gaseous GaMe3(NH3), name: amminetrimethylgallium by binary-encounter-Bethe (BEB) theory on G0W0 levels//ωB97X-D3(BJ) (remark: this method missed its lab check) -> peak total electron-impact ionisation cross-section 17.0 Å²
gaseous GaO, name: gallium monoxide by binary-encounter-Bethe (BEB) theory on Hartree-Fock orbitals with an ωB97M-V threshold (remark: this method missed its lab check) -> peak total electron-impact ionisation cross-section 4.73 Å²
gaseous Al(SiH3)Cl, name: chloro(silyl)aluminium by binary-encounter-Bethe (BEB) theory on Hartree-Fock orbitals with an ωB97M-V threshold (remark: this method missed its lab check) -> peak total electron-impact ionisation cross-section 11.2 Å²
gaseous AsF2Cl, name: chlorodifluoroarsine by binary-encounter-Bethe (BEB) theory on G0W0 levels//ωB97X-D3(BJ) (remark: this method missed its lab check) -> peak total electron-impact ionisation cross-section 8.56 Å²
gaseous Rh(iPr-amd)(CO), name: carbonyl(N,N'-diisopropylacetamidinato)rhodium by binary-encounter-Bethe (BEB) theory on G0W0 levels//ωB97X-D3(BJ) (remark: not checked against measurements) -> peak total electron-impact ionisation cross-section 38.4 Å², electron energy E_max at peak ionization cross section 75 eV
gaseous BH2Br, name: bromoborane by binary-encounter-Bethe (BEB) theory on Hartree-Fock orbitals with an ωB97M-V threshold (remark: this method missed its lab check) -> peak total electron-impact ionisation cross-section 6.57 Å²
gaseous Si(OH)2, name: dihydroxosilicon by binary-encounter-Bethe (BEB) theory on G0W0 levels//ωB97X-D3(BJ) (remark: this method missed its lab check) -> peak total electron-impact ionisation cross-section 7.09 Å²
gaseous TiF4, name: titanium tetrafluoride by binary-encounter-Bethe (BEB) theory on G0W0 levels//ωB97X-D3(BJ) (remark: not checked against measurements) -> peak total electron-impact ionisation cross-section 7.68 Å², electron energy E_max at peak ionization cross section 119 eV